With hybrid DFT (HSE06), we obtain for Cu2SiSe3 (Cc, no. 9) (carriers: electrons) a minimum eigenvalue of the electron effective mass tensor at the HSE06 level of 0.14 m_e, a HSE06 electron effective mass along the heaviest direction of 0.21 m_e, an assured m*_DOS,e (HSE06) of 0.17 m_e, a HSE06 conduction-band complexity factor of 0.9, an assured Nv*K* for electrons (HSE06) of 0.9 and a minimum same-k energy spacing from the lowest conduction band to the next near the conduction band minimum in HSE06 of 0.74 eV.